Calculated properties

anatase TiO2 supercell of 16 formula units with 1 Sc and 1 P substituting for Ti, lowest in energy of the arrangements tried, cell shape and volume relaxed, space group P1, parent anatase cell axes with a ≤ b
functional: PBEsol on r²SCAN+rVV10 geometries
remark: not checked against measurements
average phosphorus Born charge along a: 3.77 e
avg. P Born effective charge (BEC, bb component): 4.90 e
site-averaged BEC of P along c: 4.60 e
average oxygen Born charge along a: -3.18 e
avg. O Born effective charge (BEC, bb component): -2.93 e
site-averaged BEC of O along c: -2.64 e